Simulation summary

We ran r2SCAN on B on Nb's site in ferroelectric LiNbO3 in R3c and found that its Bader charge of the B atom (defect charge +4) is 2.42 e, its Bader charge of the B atom (defect charge +3) is 2.43 e and its Bader charge of the B atom (defect charge -2) is 2.42 e.
We ran r²SCAN+rVV10 on a neutral B atom on In's site in clean InN(0001)-2×2 with In adatoms (1.30 nm² cell) (remark: its electronic state is in doubt) and found that its Bader charge of the B atom (in the third atomic layer) is 2.18 e.
When a B_i center in cadmium(II) telluride (CdTe) is calculated with r²SCAN+rVV10, the Bader charge of the B atom (defect charge +3) is 0.06 e, the Bader charge of the B atom (defect charge +1) is -0.02 e, the Bader charge of the B atom (defect charge 0) is -0.21 e and the Bader charge of the B atom (defect charge -1) is -0.21 e.